Simulation summary

Q: What does DFT-r2SCAN give for one N atom replacing one O atom in a-InGaZnO4 cooled at a rate of 270 K ps⁻¹ (O site, d(O–Zn) = 1.89, 1.95, 2.10 Å and d(O–In) = 2.17 Å in the defect-free cell) (remark: a learned potential made the glass; not checked against measurements, and a related check on crystals missed; a single hole may be bound too weakly; one site in one model)?
A: The transition level below conduction band (+1/0) is 0.76 eV, the transition level below conduction band (0/-1) is 0.84 eV, the transition level above valence band (+1/0) is 0.57 eV and the transition level above valence band (0/-1) is 0.49 eV.

Q: What does rev-vdW-DF2 give for CH2C(CH2)N adsorbed at the Ni-terminated (100) face of δ-Ni2Si, with axes b < a < c (remark: this method missed its lab check)?
A: The formation energy (against CH4(g), NH3(g) and H2(g)) is 3.07 eV.

Task: estimate the HSE06-D3(BJ)//r²SCAN+rVV10 result for the reaction tBuCOOH → C5H10O2(CH3)* (in which the surface's Si-C bond parts, with what it took from the surface in brackets; tBuCOOH = pivalic acid) on methylated amorphous SiO2 (a model of SiOCH), with 2.8 Si-CH3 and 1.4 OH per nm² (1.45 nm² cell) (remark: not checked against measurements; one patch of a glass that a learned potential made; the slab may have a lower form).
Answer: reaction energy (from the separated reactants to the adsorbed products) -0.83 eV

Q: What does ωB97M-V//ωB97X-D3(BJ) give for loss of PF3⁺ from gaseous RuH(PF3)3⁺ to leave neutral RuH(PF3)2 (remark: not checked against measurements)?
A: The dissociation energy at 0 K is 5.80 eV.

Task: estimate the r²SCAN+rVV10 result for a surface W atom (bonded to 10 W, and to 2 C of the adsorbate; 0.1 Å above the adsorbate-free surface's top heavy atom) beside the adsorbed product of the step CoCp(CO)2 → Co(C5H5)(CO)* + CO* on pristine W(110) (areal coverage of 0.88 per square nanometer) (remark: the product may have lower forms).
Answer: shortest bond length W-W 2.71 Å, longest bond length W-W 3.17 Å, shortest bond length W-C (to the adsorbate) 2.09 Å and longest bond length W-C (to the adsorbate) 2.69 Å

Q: What does r²SCAN+rVV10 give for monoclinic (P21/c) Hf0.5Zr0.5O2 with Pb on 3.12% of the cation sites and compensating vacancies on 1.56% of the O sites (stress-free, one quasi-random Zr16Hf15PbO63 cell) (remark: not checked against measurements)?
A: The energy relative to the polar Pca21 phase is -24.0 meV per formula unit.

Task: estimate the PBEsol ΔSCF on r²SCAN+rVV10 geometries result for a C atom (in C3H7Cl2Si; bonded to 3 H and C) of the adsorbed product of the step O-H* + Si(nPr)Cl3 → O-Si(nPr)Cl2* + HCl on OH-terminated m-HfO2(-111) (terminal OH: 2.3 nm⁻², bridging OH: 2.3 nm⁻²) (areal coverage of 0.76 per square nanometer) (remark: not checked against measurements; the product may have lower forms).
Answer: core-level C 1s binding-energy shift (relative to C bonded to 3 H and C in gaseous Si(nPr)Cl3) -1.34 eV

Task: estimate the r²SCAN ΔSCF on r²SCAN+rVV10 geometries result for a surface O atom (bonded to H and Al, and to Ga of the adsorbate; level with the adsorbate-free surface's top heavy atom) beside intact adsorbed GaCl3 on amorphous Al2O3 with 7.2 OH per nm² (coverage 0.90 per nm²) (remark: its lab check passed, but had no case like this; one small patch, and a learned potential made the glass; the surface is metastable, as it has a lower form; a bond of the surface opens).
Answer: core-level O 1s binding energy (from the vacuum level of the adsorbate-free surface, calibrated to one measured line) 538.08 eV, core-level O 1s binding-energy shift (relative to the substrate's own line) 2.05 eV, initial-state part of the O 1s shift (relative to the substrate's own line) 1.39 eV and final-state (screening) part of the O 1s shift (relative to the substrate's own line) 0.66 eV

Task: estimate the PBE0-D3(BJ) result for the gas-phase reaction Ti(NHEt)(NMe2)3 → Ti(NMe2)3 + NHEt.
Answer: Ti-N distance to the leaving ligand in the reactant 1.913 Å, total Wiberg-Mayer bond order to the leaving ligand 0.94, relaxed force constant of the bond that breaks 287 N/m, Bader charge on the leaving ligand in the reactant -0.56 e and electronic dissociation energy to unrelaxed fragments 385 kJ/mol

Task: estimate the transition-state theory on HSE06-D3(BJ)//r²SCAN+rVV10 result for Mo(CO)6 adsorbed on a full inhibitor layer of benzenethiol (bound by PhSH + NH2* → C6H5S* + NH3; 3.4 per nm²) on a-Si3N4 slab terminated by NH2 (4.3 nm⁻²) and NH (4.3 nm⁻²) (10 Pa gas pressure, 1.16 nm² cell) (remark: not checked against measurements; one patch of a glass that a learned potential made; the slab has a lower form; with estimated vibrations).
Answer: log10 of the equilibrium fractional coverage by the intact molecule, ignoring reactions (250 °C) -8.5

Task: estimate the ωB97M-V//r²SCAN+rVV10 with a CCSD(T) cluster correction result for the reaction SiH2Cl2(g) + H* → SiH2Cl* + HCl(g) (exchange with a surface group; the two bonds swap partners) at a surface Si atom on H-passivated 4H-SiC(0001) (slab model with a 0.98 nm² lateral cell) (remark: not checked against measurements).
Answer: adsorption energy before reaction (negative if bound) -0.25 eV, reaction energy (from the separated reactants to the separated products) 1.03 eV, reaction energy (from the separated reactants to the adsorbed products, before desorption) 0.83 eV and desorption energy of the gaseous product 0.21 eV

Task: estimate the ωB97M-V//ωB97X-D3(BJ) result for the dissociative attachment of a free electron to ScCl2Br (gas phase, products ScClBr⁻ and Cl) (remark: not checked against measurements).
Answer: thermochemical threshold energy at 0 K 3.45 eV

Q: What does harmonic transition-state theory on rev-vdW-DF2 give for cyclo[CCCH2CH2CHCHCH2CH2]* + O* → cyclo[CCCH2CH2CHCHCH2CH]* + OH* on Ru(0001) (remark: this method missed its lab check on barriers)?
A: The log10 of the forward rate constant in s⁻¹ (200 °C, per site at unit coverages) is -0.6, the log10 of the forward rate constant in s⁻¹ (300 °C, per site at unit coverages) is 1.7, the log10 of the forward rate constant in s⁻¹ (400 °C, per site at unit coverages) is 3.4 and the log10 of the backward rate constant in s⁻¹ (300 °C, per site at unit coverages) is 4.5.

Task: estimate the PBE0-D3(BJ)//ωB97X-D3(BJ) result for the gas-phase electron-impact dissociative ionization RuI2(CO)2 + e⁻ → I⁺ + RuI(CO)2 + 2e⁻ (remark: not checked against measurements; includes a large, rough spin-orbit shift).
Answer: thermochemical threshold energy at 0 K 12.49 eV

Q: What does transition-state theory on r²SCAN-D4//PBE0-D3(BJ) give for the gas-phase reaction ZnCl(NEt2) → ZnCl(NHEt) + C2H4 (remark: not checked against measurements)?
A: The log10 of the high-pressure rate constant in s⁻¹ (200 °C) is -15.1, the log10 of the high-pressure rate constant in s⁻¹ (300 °C) is -10.1 and the log10 of the high-pressure rate constant in s⁻¹ (400 °C) is -6.5.

Task: estimate the r²SCAN+rVV10 result for isolated Pd atom on a suspended pristine 1T-ZrS2 monolayer (adatom at its adsorption site, supercell with 48 sheet atoms).
Answer: highest filled level relative to the vacuum (on the atom's side) -6.35 eV and lowest empty level relative to the vacuum (on the atom's side) -5.09 eV

Task: estimate the HSE06 on r²SCAN geometries result for an O atom (bonded to 1 In, 1 Ga and 2 Zn; 3.24 Å from the defect) at an O vacancy holding one H (charge +1; as H on metal; the missing O was bonded to 1 Ga and 2 Zn; nearest metals Ga at 1.8 Å, Zn at 2.0 Å, Zn at 2.5 Å, Zn at 3.5 Å and Zn at 3.7 Å) in amorphous In-Ga-Zn-O (In:Ga:Zn = 1:1:2) (remark: such values missed their lab check; a learned potential made the glass).
Answer: quadrupole coupling C_Q of ¹⁷O 3.86 MHz

Task: estimate the PBE0-D3(BJ) on r²SCAN+rVV10 geometries result for one H2O molecule in amorphous SiC:H with a hydrogen content of 42 at.% (simulation cell Si40C44H60) (remark: not checked against measurements; the glass is a bond-switching model).
Answer: solution energy at the lowest site (from the free gas, negative if bound, median over 5 cells) -0.38 eV

Q: What does rev-vdW-DF2 give for solid Co(C8H5F3NO)3 (C8H5F3NO has SMILES [O-]C(=Cc1ccccn1)C(F)(F)F) (molecular crystal, space group P21/c, 4 formula units per primitive cell)?
A: The density is 1.736 g/cm³ and the lattice constant along the unique axis is 13.660 Å.

Task: estimate the r²SCAN+rVV10 with PBEsol's Born charges and ε∞ result for a (001) superlattice of rutile TiO2 and GeO2 (7 and 1 cation planes in turn, stress-free, space group C2/m, the ideal rutile cell's axes a ≤ b, single domain at 0 K and fixed strain) (remark: this method missed its lab check; undoped rutile TiO2 comes out much too soft).
Answer: lowest principal static permittivity 147, middle principal static permittivity 166 and highest principal static permittivity 182

Q: What does DFT-r2SCAN give for P21/c ZrO2 with 6.25% of the cations replaced by Gd, charge-balanced by O vacancies at 1.56% site concentration (epitaxially strained to the (001) plane of the polar phase at +2% biaxial strain, in its own lowest-energy orientation, single Zr30Gd2O63 SQS) (remark: not checked against measurements)?
A: The mean static permittivity (at fixed strain) is 19.9, the static permittivity normal to the film (at fixed strain, with its long axis in the film's plane and its twofold axis in the film's plane) is 22.2, the mean optical permittivity is 4.76, the lowest principal static permittivity (at fixed strain) is 17.1, the middle principal static permittivity (at fixed strain) is 20.3 and the highest principal static permittivity (at fixed strain) is 22.2.

Task: estimate the ωB97M-V//ωB97X-D3(BJ) result for the gas-phase F-loss channel [AsOF2]⁺ → [AsOF]⁺ + F (remark: not checked against measurements).
Answer: dissociation energy at 0 K 2.63 eV

Task: estimate the rev-vdW-DF2 result for F-for-Se substitution in a freestanding 1T-phase SnSe2 monolayer (remark: depends on the cell's size; not checked against measurements).
Answer: formation energy when neutral (from F2 gas and solid Se) -2.66 eV

Task: estimate the r²SCAN+rVV10 result for a 4-atom Pt cluster on TiN(111) capped by 1 ML NH occupying the N sites of the following layer (remark: an idealized termination; this method missed its lab check; reactions weren't searched for, so a lower one may exist).
Answer: energy of a form that breaks surface bonds, relative to the lowest intact form -1.04 eV

Q: What does r²SCAN-D4/SMD//B3LYP-D4 give for aqueous Ge-Si scission with OH⁻ as the etching species (GeH(OH)2-SiH3 cluster for SiGe) (associative attack at 1 molar etchant, with 3 more water molecules included explicitly) (remark: this method missed its lab check)?
A: The Gibbs energy of the product complex relative to the separated reactants (25 °C) is -25.2 kJ/mol.

Task: estimate the r²SCAN + a Boltzmann size-effect model result for Ag2InMg [Fm-3m, cubic] (single-crystalline, (001) top surface, in-plane current with I ⟂ [110], specularity parameter p = 0 at all surfaces) (remark: not checked against measurements; its bulk resistivity comes from a calculation that missed its lab check; the lattice has imaginary phonons at 295 K in one or more functionals).
Answer: square-wire resistivity at 295 K (5 nm wide) 32.7 μΩ cm, square-wire resistivity at 295 K (10 nm wide) 19.2 μΩ cm and square-wire resistivity at 295 K (20 nm wide) 12.4 μΩ cm

Q: What does DFT-r2SCAN give for one fluorine atom captured by a single vacancy in Rh [Fm-3m, cubic] (fluorine with 9 Rh in its first coordination shell)?
A: The Bader charge of F is -0.68 e and the Bader volume of F is 9.4 Å³.

Task: estimate the ωB97M-V//ωB97X-D3(BJ) result for ion-pair dissociation of gaseous Hf(OH) into Hf⁺ and OH⁻ by electron impact (remark: not checked against measurements; spin-contaminated; an atom's spin-orbit lowering may be too small).
Answer: thermochemical threshold energy at 0 K 10.39 eV

Task: estimate the HSE06 ΔSCF result for a Si atom (bonded to 3 N at 1.76 to 1.80 Å and 1 Si at 2.42 Å; 1.6 Å from the defect's centre; 5.9 Å into the amorphous Si3N4 from the interface) at an N vacancy (charge +1; 4.6 Å into the amorphous Si3N4 from the interface) in a stack of SiO2/Si3N4 stack (remark: atoms' shifts narrowly missed their lab check; one small model of the interface; the frozen core made Si's shifts 12% too large in test molecules).
Answer: core-level Si 2p binding-energy shift (relative to the same atom without the defect) -0.08 eV

Task: estimate the DFT-r2SCAN result for a free-standing 0.73 nm thick (111) film of Mo [Im-3m] (8 atomic layers, with 5.8 H atoms/nm² adsorbed in an ordered layer on the top face, 300 K, current along [1-21]) (remark: not checked against measurements).
Answer: ballistic conductance per width 4.96 G₀/nm, ballistic conductance per cross-sectional area 0.527 ×10¹⁵ S/m², ratio to the bulk's ballistic conductance per area 0.442, ratio to the bulk's conductivity (at the same constant relaxation time) 0.138 and ratio to the clean film's ballistic conductance (along the same crystal direction) 0.683

Task: estimate the r²SCAN-D4//ωB97X-D3(BJ) result for the gas-phase dissociative electron attachment e⁻ + GaMe(OEt) → GaMe + OEt⁻ (remark: not checked against measurements).
Answer: thermochemical threshold energy at 0 K 0.84 eV

Task: estimate the harmonic transition-state theory on rev-vdW-DF2 result for H2O* → OH* + H* on Co/Si-terminated CoSi(100) (remark: this method missed its lab check on barriers).
Answer: log10 of the forward rate constant in s⁻¹ (200 °C) 4.9, log10 of the forward rate constant in s⁻¹ (300 °C) 6.2, log10 of the forward rate constant in s⁻¹ (400 °C) 7.1, log10 of the backward rate constant in s⁻¹ (300 °C, per site at unit coverages) 2.6 and log10 of the reaction probability per collision from the gas (300 °C) -3.9